Within PBEsol on HSE06 geometries, a complex of fluorine incorporated on the oxygen sublattice and lanthanum incorporated on the hafnium sublattice in monoclinic hafnium oxide (charge +1, spin 1/2, on the O site with 3 Hf at a mean 2.08 Å, about C1 symmetry, nucleus: O with 2 Hf at 2.04 to 2.11 Å, 1 O at 2.09 Å and 1 La at 2.35 Å, with the most spin) is found to have an a_iso(¹⁷O) of -36.4 MHz, an anisotropic ¹⁷O hyperfine coupling constant b (A∥ = a + 2b) of -66.6 MHz, an eQV_zz/h at the ¹⁷O nucleus of -6.27 MHz and a spin-up minus spin-down electron count in the atom's Voronoi cell of 0.414 electrons. A complex of nitrogen incorporated on the oxygen sublattice and scandium incorporated on the hafnium sublattice in HZO (Pc, #7) (polar orthorhombic phase, Hf and Zr in alternate (001) planes, charge +3, spin 1/2, on the O site with 2 Hf and 1 Zr at a mean 2.11 Å, about C1 symmetry, nucleus: O with 2 Hf at 2.12 to 2.21 Å and 2 Zr at 2.14 to 2.30 Å, 2.53 Å from the atom with the most spin) was studied in DD-PBE0 on HSE06 geometries, where its a_iso(¹⁷O) equals -5.31 MHz, its anisotropic ¹⁷O hyperfine coupling constant b (A∥ = a + 2b) equals -3.28 MHz, its eQV_zz/h at the ¹⁷O nucleus equals -1.33 MHz and its spin-up minus spin-down electron count in the atom's Voronoi cell equals 0.018 electrons. Mn on Zr's site in monoclinic ZrO2 (P21/c) (charge +1, spin 2, about C1 symmetry, nucleus: O with 3 Zr at 2.05 to 2.19 Å, 4.1 Å from the atom with the most spin) was studied in PBEsol on HSE06 geometries, where its a_iso(¹⁷O) equals -1.17 MHz, its anisotropic ¹⁷O hyperfine coupling constant b (A∥ = a + 2b) equals -2.34 MHz, its eQV_zz/h at the ¹⁷O nucleus equals 0.82 MHz and its spin-up minus spin-down electron count in the atom's Voronoi cell equals 0.057 electrons. Within HSE, yttrium incorporated on the titanium sublattice in rutile (titanium dioxide) (charge 0, spin 1/2, about C1 symmetry, nucleus: O with 3 Ti at 1.95 to 1.99 Å, 2.73 Å from the atom with the most spin) is found to have an a_iso(¹⁷O) of -6.71 MHz, an anisotropic ¹⁷O hyperfine coupling constant b (A∥ = a + 2b) of -4.82 MHz, a spin-up minus spin-down electron count in the atom's Voronoi cell of 0.026 electrons, a s-orbital spin population in the atom's PAW sphere of 0.001 electrons and a p-orbital spin population in the atom's PAW sphere of 0.024 electrons. A complex of silicon on the hafnium site and yttrium incorporated on the hafnium sublattice in hafnium silicate (I4_1/amd, #141) (charge -2, spin 1/2, about C1 symmetry, nucleus: O with 2 Si at 1.65 to 1.70 Å and 1 Y at 2.39 Å, 1.7 Å from the atom with the most spin) was studied in r2SCAN on HSE06 geometries (remark: in a test radical the isotropic part was over 25% off the all-electron value), where its a_iso(¹⁷O) equals -64.1 MHz and its anisotropic ¹⁷O hyperfine coupling constant b (A∥ = a + 2b) equals -7.06 MHz. Within DD-PBE0 on HSE06 geometries, a complex of fluorine incorporated on the oxygen sublattice and nitrogen incorporated on the oxygen sublattice in magnesium oxide (charge +1, spin 1/2, about C2 symmetry, nucleus: O with 6 Mg at 2.08 to 2.15 Å, 2.92 Å from the atom with the most spin, mean of 2 alike) is found to have an a_iso(¹⁷O) of -8.47 MHz, an anisotropic ¹⁷O hyperfine coupling constant b (A∥ = a + 2b) of -4.96 MHz, an eQV_zz/h at the ¹⁷O nucleus of -0.34 MHz and a spin-up minus spin-down electron count in the atom's Voronoi cell of 0.027 electrons. Within HSE, technetium incorporated on the gallium sublattice in monoclinic gallium oxide (charge +3, spin 1/2, on the Ga site with 4 O at a mean 1.84 Å, about Cs symmetry, nucleus: O with 1 Tc at 1.75 Å and 1 Ga at 2.18 Å, 1.75 Å from the atom with the most spin) is found to have an a_iso(¹⁷O) of -3.06 MHz, an anisotropic ¹⁷O hyperfine coupling constant b (A∥ = a + 2b) of -12.4 MHz, an eQV_zz/h at the ¹⁷O nucleus of 3.39 MHz, an asymmetry parameter of the electric-field-gradient (EFG) tensor of 0.84, a spin-up minus spin-down electron count in the atom's Voronoi cell of 0.048 electrons and a s-orbital spin population in the atom's PAW sphere of 0.001 electrons. A complex of fluorine incorporated on the oxygen sublattice and magnesium incorporated on the titanium sublattice in tetragonal strontium titanate (I4/mcm, #140) (charge 0, spin 1/2, on the O site with 4 Sr and 2 Ti at a mean 2.49 Å, about C1 symmetry, nucleus: O with 2 Ti at 1.93 to 2.00 Å and 2 Sr at 2.65 to 2.74 Å, 2.68 Å from the atom with the most spin) was studied in r2SCAN on HSE06 geometries (remark: this charge is never the stable one; some of the distortion may be the host's own; in a test radical the isotropic part was over 25% off the all-electron value), where its a_iso(¹⁷O) equals -11.4 MHz and its anisotropic ¹⁷O hyperfine coupling constant b (A∥ = a + 2b) equals -12.1 MHz. Within DD-PBE0 on HSE06 geometries, a complex of carbon incorporated on the aluminum sublattice and zirconium incorporated on the aluminum sublattice in α-alumina (charge +1, spin 1/2, about C3 symmetry, nucleus: O with 2 Al at 1.77 to 1.80 Å and 1 Zr at 2.00 Å, 2.66 Å from the atom with the most spin, mean of 3 alike) (remark: this charge is never the stable one) is found to have an a_iso(¹⁷O) of -6.75 MHz, an anisotropic ¹⁷O hyperfine coupling constant b (A∥ = a + 2b) of -3.15 MHz, an eQV_zz/h at the ¹⁷O nucleus of -3.07 MHz and a spin-up minus spin-down electron count in the atom's Voronoi cell of 0.020 electrons. Al on Y's site next to Ge on Y's site in cubic Y2O3 (Ia-3) (charge 0, spin 1/2, on the Y site with 6 O at a mean 2.28 Å and the Y site with 6 O at a mean 2.28 Å, about C1 symmetry, nucleus: O with 1 Ge at 1.86 Å and 3 Y at 2.36 to 2.47 Å, 1.86 Å from the atom with the most spin) was studied in HSE (remark: this charge is never the stable one), where its a_iso(¹⁷O) equals -34.3 MHz, its anisotropic ¹⁷O hyperfine coupling constant b (A∥ = a + 2b) equals -10.2 MHz, its eQV_zz/h at the ¹⁷O nucleus equals -4.92 MHz, its asymmetry parameter of the electric-field-gradient (EFG) tensor equals 0.15, its spin-up minus spin-down electron count in the atom's Voronoi cell equals 0.062 electrons and its s-orbital spin population in the atom's PAW sphere equals 0.004 electrons. Within HSE, technetium incorporated on the tin sublattice in rutile tin dioxide (charge 0, spin 3/2, about D2h symmetry, nucleus: O with 3 Sn at 2.06 Å, 4.26 Å from the atom with the most spin, mean of 8 alike) is found to have an a_iso(¹⁷O) of -0.55 MHz, an anisotropic ¹⁷O hyperfine coupling constant b (A∥ = a + 2b) of -0.20 MHz, an eQV_zz/h at the ¹⁷O nucleus of 6.67 MHz, an asymmetry parameter of the electric-field-gradient (EFG) tensor of 0.10, a spin-up minus spin-down electron count in the atom's Voronoi cell of 0.002 electrons and a p-orbital spin population in the atom's PAW sphere of 0.001 electrons. Within HSE, a complex of tungsten incorporated on the indium sublattice and zinc on the gallium site in IGZO (P2/m, #10) (Ga and Zn ordered in rows, charge 0, spin 1, on the In site with 6 O at a mean 2.19 Å, about Cs symmetry, nucleus: O with 1 Zn at 2.02 Å, 1 W at 2.03 Å and 2 In at 2.21 to 2.23 Å, 2.03 Å from the atom with the most spin, mean of 2 alike) (remark: sensitive to the k-mesh) is found to have an a_iso(¹⁷O) of -1.92 MHz, an anisotropic ¹⁷O hyperfine coupling constant b (A∥ = a + 2b) of -2.44 MHz, an eQV_zz/h at the ¹⁷O nucleus of 0.89 MHz, an asymmetry parameter of the electric-field-gradient (EFG) tensor of 0.51, a spin-up minus spin-down electron count in the atom's Voronoi cell of 0.046 electrons and a p-orbital spin population in the atom's PAW sphere of 0.001 electrons.